## Ga2InN2As (P3m1), (10-10) plane strained biaxially by +3.6%
r²SCAN results
DOS near EF (about ±0.2 eV): 0.097 states/eV per atom
energy relative to the unstrained structure: 25.82 meV per atom
mean in-plane stress σ∥ (positive = tensile): 6.589 GPa

## A15 PtMo3
MS0 results
remark: doubtful: the average over energy may be far from the value at the Fermi level itself, and can even change the other way
DOS near EF (about ±0.2 eV): 1.009 states/eV per atom